Simulation summary

We ran BEEF-vdW on rev-vdW-DF2 geometries on an ordered monolayer of the amine C10H6F17N (R-NH2 → RNH2*, R = 1H,1H,2H,2H-perfluorodecyl) on bare monoclinic WO3(001) (3.69 molecules per nm², 2 per cell) (remark: not checked against measurements) and found that its reaction energy per molecule (from the uncoated surface and the gas, negative if favourable) is -1.97 eV.
When an ordered monolayer of the sulfonic acid C12H26O3S (R-SO3H → RSO3* + ½ H2, R = dodecyl) on bare W(110) surface (4.04 molecules per nm², 2 per cell) is calculated with rev-vdW-DF2 (remark: not checked against measurements), the reaction energy per molecule (from the uncoated surface and the gas, negative if favourable) is -3.36 eV, the reaction energy per area (from the uncoated surface and the gas, negative if favourable) is -13.6 eV/nm² and the work function of the uncoated surface is 5.07 eV.
When an ordered monolayer of the phosphonic acid C12H11O3P (R-PO(OH)2 → RPO3H* + ½ H2, R = biphenyl-4-yl) on bare Cu(100) surface (3.94 molecules per nm², 2 per cell) is calculated with BEEF-vdW on rev-vdW-DF2 geometries (remark: not checked against measurements), the reaction energy per molecule (from the uncoated surface and the gas, negative if favourable) is -1.86 eV and the work function of the uncoated surface is 4.74 eV.
When an ordered monolayer of the phosphonic acid C8H19O3P (R-PO(OH)2 → RPO3* + H2, R = octyl) on uncoated TiN(100) substrate (3.2 molecules per nm², 2 per cell) is calculated with rev-vdW-DF2 (remark: not checked against measurements), the reaction energy per molecule (from the uncoated surface and the gas, negative if favourable) is -3.58 eV, the reaction energy per area (from the uncoated surface and the gas, negative if favourable) is -11.5 eV/nm² and the work function of the uncoated surface is 3.19 eV.
We ran rev-vdW-DF2 on an ordered monolayer of the carboxylic acid C13H26O2 (R-COOH → RCOO* + H*, R = dodecyl, H* on a surface anion) on bare monoclinic HfO2(-111) (2.29 molecules per nm², 1 per cell) (remark: not checked against measurements) and found that its reaction energy per molecule (from the uncoated surface and the gas, negative if favourable) is -3.39 eV and its reaction energy per area (from the uncoated surface and the gas, negative if favourable) is -7.8 eV/nm².
We ran rev-vdW-DF2 on an ordered monolayer of the silanetriol C11H26O3Si (O-H* + R-Si(OH)3 → O-Si(OH)2R* + H2O, R = undecyl) on α-quartz SiO2(0001) with 9.7 geminal silanols per nm² (4.87 molecules per nm², 1 per cell) (remark: not checked against measurements; the silanes aren't cross-linked; includes a rearrangement of the surface) and found that its reaction energy per molecule (from the uncoated surface and the gas, negative if favourable) is -1.24 eV and its reaction energy per area (from the uncoated surface and the gas, negative if favourable) is -6.0 eV/nm².
We ran BEEF-vdW on rev-vdW-DF2 geometries on an ordered monolayer of the phosphonic acid C10H6F17O3P (R-PO(OH)2 → RPO3* + H2, R = 1H,1H,2H,2H-perfluorodecyl) on bare Ru(0001) surface (3.17 molecules per nm², 2 per cell) (remark: not checked against measurements) and found that its reaction energy per molecule (from the uncoated surface and the gas, negative if favourable) is -2.30 eV and its work function of the uncoated surface is 5.24 eV.
We ran optB88-vdW on rev-vdW-DF2 geometries on an ordered monolayer of the carboxylic acid C9H18O2 (R-COOH → RCOO* + ½ H2, R = octyl) on bare Ag(111) surface (3.97 molecules per nm², 2 per cell) (remark: not checked against measurements) and found that its reaction energy per molecule (from the uncoated surface and the gas, negative if favourable) is -1.22 eV.